Zn2NiTe3 (Imm2) by DFT (PBE) => density of states within about 0.2 eV of the Fermi energy 0.718 states/eV per atom
PdMoGe (P4/nmm), using the IrPdGe cell parameters by DFT (PBE) => density of states within about 0.2 eV of the Fermi energy 0.823 states/eV per atom, direction-averaged Drude plasma frequency 5.063 eV, unscreened plasma energy in the basal plane 5.528 eV, bare c-axis plasma frequency ωp,c 3.974 eV, orientationally averaged ρλ figure of merit 9.418 10⁻¹⁶ Ω m², ρλ perpendicular to the c-axis 8.341 10⁻¹⁶ Ω m²
rock-salt scandium nitride (Fm-3m), -3% (001) biaxial strain, out-of-plane dimension fixed by DFT (PBE) => density of states within about 0.2 eV of the Fermi energy 0.030 states/eV per atom, energy difference ΔE with respect to the unstrained lattice 35.54 meV/atom, average of the two in-plane principal stresses (tension taken as positive) -17.99 GPa
Ge7C (Amm2) by PW91 => density of states within about 0.2 eV of the Fermi energy 0.141 states/eV per atom
Mo2WNb (Cmm2), uniaxial [100] strain of +3% by DFT (PBE) => density of states within about 0.2 eV of the Fermi energy 0.511 states/eV per atom, average Fermi velocity 6.685 10⁵ m/s, energy difference ΔE with respect to the unstrained lattice 15.48 meV/atom, uniaxial stress (tension positive) 9.583 GPa
MnPtNi6 (P4/mmm) by revPBE => density of states within about 0.2 eV of the Fermi energy 1.380 states/eV per atom, spin polarisation in the vicinity of the Fermi level -61.63 %, largest on-site spin moment 3.374 μ_B
TaTi6Sc (P-6m2) by r2SCAN+rVV10 => density of states within about 0.2 eV of the Fermi energy 0.921 states/eV per atom
Mg3ZnS4 (Pm-3m), on the lattice of Mg3ZnSe4 by DFT-LDA (remark: doubtful) => density of states within about 0.2 eV of the Fermi energy 0.026 states/eV per atom
ReVS4 (P-6m2), biaxially strained by +3% in the (0001) plane by r2SCAN meta-GGA => density of states within about 0.2 eV of the Fermi energy 0.869 states/eV per atom
ω-Ta (P6/mmm) by DFT-LDA => density of states within about 0.2 eV of the Fermi energy 1.009 states/eV per atom, average Fermi velocity 4.549 10⁵ m/s, c11 310.3 GPa, c12 184.8 GPa, c13 106.0 GPa, c33 448.1 GPa
Nb2HfMg (Pmm2), at 8 GPa by revPBE => density of states within about 0.2 eV of the Fermi energy 1.065 states/eV per atom
Pt2CoRh (C2/m) by DFT (PBE) => density of states within about 0.2 eV of the Fermi energy 1.358 states/eV per atom, average Fermi velocity 3.054 10⁵ m/s, spin polarisation in the vicinity of the Fermi level -18.91 %, largest on-site spin moment 1.994 μ_B
AgLiB2C2 (P-3m1) by r2SCAN meta-GGA => density of states within about 0.2 eV of the Fermi energy 0.054 states/eV per atom
body-centered cubic magnesium by DFT-LDA => density of states within about 0.2 eV of the Fermi energy 0.429 states/eV per atom
TaTiN2 (Imm2), +3% biaxial strain in the (010) plane, other dimensions held by DFT (PBE) => density of states within about 0.2 eV of the Fermi energy 0.739 states/eV per atom, average Fermi velocity 2.258 10⁵ m/s, energy difference ΔE with respect to the unstrained lattice 38.02 meV/atom, average of the two in-plane principal stresses (tension taken as positive) 18.94 GPa
Al2PCl (R-3m) by DFT (PBE) => density of states within about 0.2 eV of the Fermi energy 0.399 states/eV per atom
aluminum antimonide (Pmmn), biaxially strained by +1.6% in the (100) plane by WC => density of states within about 0.2 eV of the Fermi energy 0.507 states/eV per atom, average Fermi velocity 7.340 10⁵ m/s
TaNi3 (Pmmn) by SCAN => density of states within about 0.2 eV of the Fermi energy 0.578 states/eV per atom
VTi2C2N (P-3m1), on the lattice of HfTi2C2N by DFT (PBEsol) => density of states within about 0.2 eV of the Fermi energy 0.336 states/eV per atom, direction-averaged Drude plasma frequency 3.785 eV, unscreened plasma energy in the basal plane 4.152 eV, bare c-axis plasma frequency ωp,c 2.919 eV, orientationally averaged ρλ figure of merit 16.16 10⁻¹⁶ Ω m², ρλ perpendicular to the c-axis 13.66 10⁻¹⁶ Ω m²
Ni6PtFe (Pmm2), +1.5% (001) biaxial strain, out-of-plane dimension fixed by DFT-LDA => density of states within about 0.2 eV of the Fermi energy 1.314 states/eV per atom, spin polarisation in the vicinity of the Fermi level -69.55 %, largest on-site spin moment 2.901 μ_B
gold (Fm-3m) by DFT (PBE) => density of states within about 0.2 eV of the Fermi energy 0.285 states/eV per atom, average Fermi velocity 13.64 10⁵ m/s, Voigt–Reuss–Hill shear modulus 19.56 GPa, Hill-averaged Young's modulus 56.08 GPa, c11 148.5 GPa, c12 136.4 GPa [experimental value: shear modulus 27 GPa (approximate value), Young's modulus 79 GPa (fcc), C11 187 GPa (fcc, single crystal), C12 157 GPa (fcc, single crystal, 298 K)]
AgNb (Cmmm) by r2SCAN+rVV10 => density of states within about 0.2 eV of the Fermi energy 0.717 states/eV per atom, average Fermi velocity 5.659 10⁵ m/s
NiMo5 (Cmmm), at 7.5 GPa by DFT (PBEsol) => density of states within about 0.2 eV of the Fermi energy 0.978 states/eV per atom
SnZnTi2 (Pmmm), at 4.5 GPa by DFT (PBE) => density of states within about 0.2 eV of the Fermi energy 0.730 states/eV per atom, average Fermi velocity 3.329 10⁵ m/s